DFT results

Within r2SCAN, PtTe5 (P2/m) (+3.38% shear strain between [010] and [100]) is found to have a density of states within about 0.2 eV of the Fermi energy of 0.232 states/eV per atom, an E(ε) − E(0) of 3.477 meV/atom and a shear stress σ<sub>s</sub> of 1.115 GPa.

BaMgCu (P4/nmm) was studied in optB86b-vdW, where its density of states within about 0.2 eV of the Fermi energy equals 0.761 states/eV per atom.

Within vdW-DF3-opt2, YAu<sub>2</sub>Si<sub>2</sub> (I4/mmm, tetragonal) (constrained to the YFe<sub>2</sub>Si<sub>2</sub> lattice) is found to have a density of states within about 0.2 eV of the Fermi energy of 0.213 states/eV per atom.

Sr2CuO3 (Immm) (+2.4% biaxial strain in the (001) plane) was studied in HSE06, where its density of states within about 0.2 eV of the Fermi energy equals 0.086 states/eV per atom, its E(ε) − E(0) equals 8.538 meV/atom and its average of the two in-plane principal stresses (tension taken as positive) equals 3.750 GPa.

Ga<sub>2</sub>SbS<sub>4</sub> (I4/m, tetragonal) ((001)-plane biaxial strain: +2.4%, cell clamped out of plane) was studied in PBEsol (remark: doubtful: a missing or small moment may come from starting with too little spin, or none), where its density of states within about 0.2 eV of the Fermi energy equals 0.631 states/eV per atom.

Hf<sub>5</sub>Mo (Cmmm, orthorhombic) was studied in BEEF-vdW, where its density of states within about 0.2 eV of the Fermi energy equals 1.064 states/eV per atom.

Mo<sub>4</sub>WRu<sub>3</sub> (I4/mmm, tetragonal) (constrained to the Ta<sub>4</sub>WRu<sub>3</sub> lattice) was studied in PBEsol, where its density of states within about 0.2 eV of the Fermi energy equals 1.437 states/eV per atom.

LiIrBi2O6 (R3) was studied in optB86b-vdW, where its density of states within about 0.2 eV of the Fermi energy equals 0.452 states/eV per atom.

Within HSE06, CuInBi (P6<sub>3</sub>mc, hexagonal) (constrained to the AuInBi lattice) is found to have a density of states within about 0.2 eV of the Fermi energy of 0.426 states/eV per atom.

La<sub>5</sub>Te (P4/mmm, tetragonal) (constrained to the Y<sub>5</sub>Te lattice) was studied in HISS, where its density of states within about 0.2 eV of the Fermi energy equals 0.811 states/eV per atom.

Within AM05, NbTaMo4 (Cmmm) is found to have a density of states within about 0.2 eV of the Fermi energy of 0.435 states/eV per atom.

Within optB88-vdW, Ca<sub>2</sub>Rh<sub>2</sub>Mg (Immm, orthorhombic) is found to have a density of states within about 0.2 eV of the Fermi energy of 0.495 states/eV per atom.